DFT results

PbSnSSe (R3m), (11-20) surface, 4.3 Å film | DFT-r2SCAN (remark: doubtful: it includes the strain energy of another functional's geometry) | surface energy 0.17 J/m²
hexagonal ordered Ta0.5Nb0.5N (P-6m2), (11-20)-oriented surface, 10.3 Å thick layer | DFT-PBE (remark: doubtful: it includes the strain energy of another functional's geometry) | surface energy 2.45 J/m²
cubic ordered Ba0.5Ca0.5 (Pm-3m), (110)-oriented surface, 19.6 Å thick layer | DFT-PBEsol | surface energy 0.41 J/m²
orthorhombic Nb3TiO8 (Cmmm), (010)-oriented surface, 10.4 Å thick layer | MACE-MPA-0 (machine-learned potential) | surface energy 0.70 J/m²
L11 CoPt (R-3m), (11-20) surface, 8.1 Å film | MEAM (force field) | surface energy 2.30 J/m²
Ti2HfCN2 (Imm2), (010) surface, 6.5 Å film | DFT-PBE (remark: doubtful: it includes the strain energy of another functional's geometry) | surface energy 1.38 J/m²
trigonal V3CN2 (P-3m1), (10-10)-oriented surface, 5.1 Å thick layer | DFT-PBE | surface energy 2.02 J/m²
FeB-type TiSi (Pnma), (100)-oriented surface, 13.1 Å thick layer | PET-OMat-S (machine-learned potential) | surface energy 2.27 J/m²